Computed values

Formula, Case, Functional, Remark, Quadrupole coupling constant C_Q of ¹¹⁵In [MHz], EFG asymmetry parameter η
"amorphous multicomponent oxide with In, Ga and Zn cations in a mole ratio of 2:2:1", "In atom (bonded to 6 O at 2.13 to 2.33 Å), defect-free, quenched sample 1", r²SCAN, "such values missed their lab check, which had only other elements; a learned potential made the glass; the sign means little, as η is near 1", -144, 0.96